{"compound": "a-In2O3", "system": "O atom (bonded to 3 In; 3.18 Å from the defect) at an O vacancy (charge 0; the missing O was bonded to 4 In; nearest metals In at 1.6 Å, In at 1.8 Å, In at 2.4 Å, In at 2.5 Å and In at 3.7 Å)", "method": "HSE06 on r2SCAN geometries", "remark": "such values missed their lab check; a learned potential made the glass", "¹⁷O quadrupolar coupling constant C_Q [MHz]": 3.65}
{"compound": "one Ni atom on a perfect, vacancy-free 1H-MoTe2 ML sheet (freestanding)", "method": "r2SCAN+rVV10", "remark": "not checked against measurements", "Eb for penetration through the sheet, from the landing site [eV]": 0.33}